First-principles data

When AgAlSTe (space group #9) is calculated with r2SCAN+rVV10 and r2SCAN, the frequency of the most intense IR-active phonon is 429 cm-1, the infrared intensity I$_{IR}$ of the strongest IR-active phonon is 398 km/mol, the sum of IR intensities is 1301 km/mol and the frequency of the highest polar LO mode is 466 cm-1.
We ran r2SCAN+rVV10 and r2SCAN on silicon disulfide (space group #14) and found that its frequency of the most intense IR-active phonon is 480 cm-1, its infrared intensity I$_{IR}$ of the strongest IR-active phonon is 441 km/mol, its sum of IR intensities is 1137 km/mol and its frequency of the highest polar LO mode is 623 cm-1.
When RbPrSe2 (space group R-3m) is calculated with r2SCAN+rVV10 and r2SCAN, the frequency of the most intense IR-active phonon is 121 cm-1, the infrared intensity I$_{IR}$ of the strongest IR-active phonon is 691 km/mol, the sum of IR intensities is 838 km/mol and the frequency of the highest polar LO mode is 198 cm-1.
We ran r²SCAN on Pb5Zr2Ti3O15 (space group Pmm2) and found that its frequency of the most intense IR-active phonon is 157 cm-1, its infrared intensity I$_{IR}$ of the strongest IR-active phonon is 5575 km/mol, its sum of IR intensities is 35462 km/mol and its frequency of the highest polar LO mode is 818 cm-1.
We ran r2SCAN+rVV10 and r2SCAN on Bi$_2$CaSe$_4$ (space group #166) and found that its frequency of the most intense IR-active phonon is 129 cm-1, its infrared intensity I$_{IR}$ of the strongest IR-active phonon is 834 km/mol, its sum of IR intensities is 2609 km/mol and its frequency of the highest polar LO mode is 256 cm-1.
When thulium orthoferrite (space group #185) is calculated with r2SCAN+U and PBEsol+U, the frequency of the most intense IR-active phonon is 321 cm-1, the infrared intensity I$_{IR}$ of the strongest IR-active phonon is 1753 km/mol, the sum of IR intensities is 4172 km/mol and the frequency of the highest polar LO mode is 687 cm-1.
We ran r2SCAN+U and HSE06 on NaNiO$_6$WY (space group #4) and found that its frequency of the most intense IR-active phonon is 375 cm-1, its infrared intensity I$_{IR}$ of the strongest IR-active phonon is 793 km/mol, its sum of IR intensities is 9279 km/mol and its frequency of the highest polar LO mode is 893 cm-1.
When CrF$_6$NaSr (space group #14) is calculated with r2SCAN+U and HSE06, the frequency of the most intense IR-active phonon is 515 cm-1, the infrared intensity I$_{IR}$ of the strongest IR-active phonon is 466 km/mol, the sum of IR intensities is 2174 km/mol and the frequency of the highest polar LO mode is 629 cm-1.
When Ca$_2$CuNSe (space group #123) is calculated with r²SCAN, the frequency of the most intense IR-active phonon is 666 cm-1, the infrared intensity I$_{IR}$ of the strongest IR-active phonon is 1253 km/mol, the sum of IR intensities is 3296 km/mol and the frequency of the highest polar LO mode is 732 cm-1.
We ran r2SCAN+U and HSE06 on F$_6$MnZn$_2$ (space group #146) and found that its frequency of the most intense IR-active phonon is 345 cm-1, its infrared intensity I$_{IR}$ of the strongest IR-active phonon is 569 km/mol, its sum of IR intensities is 2028 km/mol and its frequency of the highest polar LO mode is 502 cm-1.
When Ba$_2$MgSb$_2$ (space group #36) is calculated with r2SCAN+rVV10 and r2SCAN, the frequency of the most intense IR-active phonon is 234 cm-1, the infrared intensity I$_{IR}$ of the strongest IR-active phonon is 225 km/mol, the sum of IR intensities is 1115 km/mol and the frequency of the highest polar LO mode is 249 cm-1.
When S$_4$Ta (space group #15) is calculated with r2SCAN+rVV10 and r2SCAN, the frequency of the most intense IR-active phonon is 288 cm-1, the infrared intensity I$_{IR}$ of the strongest IR-active phonon is 53.5 km/mol, the sum of IR intensities is 218 km/mol and the frequency of the highest polar LO mode is 525 cm-1.